First-principles data

We ran r2SCAN on the (211) facet of SnO2 (Pbca, No. 61) and found that its specific surface energy is 1.42 J/m2.

When the (10-11) facet of AlW(PO4)3 (R-3, No. 148) is calculated with r2SCAN, the specific surface energy is 1.06 J/m2.